First-principles data

* Ag2CoF4 (#55): DFT (r2SCAN) magnetic moment 0.43 μ_B/atom
* FePtPdNi (#160), +2% (10-10) biaxial strain: DFT (PBEsol) lattice strain perpendicular to the (10-10) planes -1.618 %
* ordered Ga0.75Al0.25As (#115): DFT (PBE) ΔH_f -0.38 eV atom⁻¹
* Ba2HfSi2O8 (#100): PBE+U theoretical lowest direct bandgap 4.493 eV
* MnFe7B4 (Cmm2): DFT (PBEsol) average volume per atom 8.6 Å3/atom
* NiAl2 (#71), +1.2% shear deformation between [010] and [001]: DFT (PBE) DOS within ~0.2 eV of E_F 0.267 states/eV per atom, mean Fermi velocity ⟨v_F⟩ 7.704 10⁵ m/s, E(ε) − E(0) 0.654 meV/atom, shearing stress 1.296 GPa
* Ge2MoCrTe6, isolated sheet, in-plane ε_xx = ε_yy = +1%: PET-OMat-S (machine-learned potential) E(ε) − E(0) 1.544 meV/atom, mean normal membrane stress (tension positive) 0.576 N/m
* tetragonal lead titanate: revTPSS directional harmonic mean hole mass ⟨1/m_h*⟩⁻¹ 0.463 m₀